r²SCAN gives a CuInP$_{2}$S$_{6}$-type CuInP$_{2}$Se$_{6}$ monolayer (at +2% biaxial strain, in a form with the mobile ion in the middle plane, moved towards the phosphorus, on the polar form's lattice) (remark: not checked against measurements) a ΔE relative to the polar state of 188.06 meV per 10-atom cell.
r2SCAN+rVV10 with PBEsol's Born charges and ε∞ gives LaLuO$_{3}$ (perovskite) ((110) film coherently strained by 0% in plane, P-1, pseudocubic frame with a ≤ b, monodomain at 0 K and fixed strain) (remark: not checked against measurements) a lowest principal value of the static dielectric constant κ of 26.3, a middle eigenvalue of the static dielectric tensor of 29.4 and a largest principal static dielectric constant of 33.8.